Q: What does HSE06 give for a pair made of an aluminum atom occupying a silicon lattice site and an aluminum atom occupying a silicon lattice site in zinc-blende silicon carbide (3C polytype, charge -1, spin 1/2, about C2v symmetry, nucleus: C with 4 Si at 1.87 to 1.89 Å, 3.0 Å from the atom with the most spin, mean of 4 alike)?
A: The smallest-magnitude principal component of the carbon-13 HFC tensor is 0.18 MHz, the ¹³C hyperfine tensor eigenvalue with the second-largest absolute value is -0.25 MHz, the principal ¹³C hyperfine coupling constant of largest magnitude is 8.38 MHz and the core-polarization correction to the ¹³C Fermi-contact hyperfine coupling is -3.00 MHz.

Q: What does HSE06 give for a pair made of a substitutional sulfur impurity and a substitutional sulfur impurity in diamond (carbon) (charge +1, spin 1/2, about C2h symmetry, nucleus: C with 4 C at 1.51 to 1.56 Å, 2.56 Å from the atom with the most spin, mean of 4 alike)?
A: The smallest-magnitude principal component of the carbon-13 HFC tensor is 8.21 MHz, the ¹³C hyperfine tensor eigenvalue with the second-largest absolute value is 8.30 MHz, the principal ¹³C hyperfine coupling constant of largest magnitude is 13.2 MHz and the core-polarization correction to the ¹³C Fermi-contact hyperfine coupling is -0.93 MHz.